{"compound": "Sn at the Σ5 (310)[001] symmetric tilt grain boundary in fcc Ir", "system": "substituting for Ir 2.3 Å from the boundary plane, one solute atom per 0.94 nm²", "method": "r²SCAN", "remark": "this method missed its lab check", "segregation energy relative to a substitutional site in bulk Ir (negative = favorable segregation) [eV]": -0.41}